crystal  system  theory  remark  result
HfI4 on amorphous SiO2 with 4.1 OH/nm²  non-dissociative adsorption, θ = 0.69 nm⁻²  ωB97M-V//r²SCAN+rVV10  the same calculation in r2SCAN+rVV10 missed its lab check; one small patch, and a learned potential made the glass; the surface is metastable, as it has a lower form  adsorption energy (negative if bound) -1.52 eV
gas-phase silylation CoCp2 + SiH4 → Co(SiH3)Cp + CpH  -  PW6B95-D3(BJ)//ωB97X-D3(BJ)  not checked against measurements  transition-state enthalpy relative to the free reactants at 298 K for the quartet pathway 164.6 kJ mol⁻¹